Simulation summary

diamond cubic Si in Fd-3m, Au on Si's site, charge 0, spin 1/2, about C1 symmetry, nucleus: Si with 4 Si at 2.35 to 2.36 Å, 7.79 Å from the atom with the most spin | hybrid DFT (HSE06) (remark: not the lowest state that a search found; the ground state is unsure; the isotropic part lacks core polarization) | smallest-magnitude principal value of the ²⁹Si hyperfine tensor: -13.9 MHz | middle principal silicon-29 HFC value by magnitude: -14.5 MHz | largest-magnitude principal value of the ²⁹Si hyperfine tensor: -27.0 MHz